DFT results

Compound & Space group & System & Functional & Result \\
\hline
tetragonal Ta$_{2}$Ir$_{2}$InSb & I$\bar{4}$2d, #122 & - & DFT-r2SCAN & wavenumber ν̃ of the most intense IR line 191 1/cm; intensity of the strongest IR band 613 km/mol; total infrared intensity 1905 km/mol; maximum polar-mode LO frequency ω$_{LO}$ 228 1/cm \\
orthorhombic La$_{7}$GdO$_{12}$ & I2$_{1}$2$_{1}$2$_{1}$, #24 & at 600 K & DFT-r2SCAN & κ$_{L}$ 3.1 W m-1 K-1; isotopically pure κ$_{ph}$ 3.1 W m-1 K-1; phonon thermal conductivity for a grain size of 100 nm 2.3 W m-1 K-1; thermal diffusivity due to phonons 1.4 mm²/s; constant-volume heat capacity 2.21 MJ/(m³ K); heat-capacity-weighted phonon–phonon linewidth in per cent of frequency 5.2 \\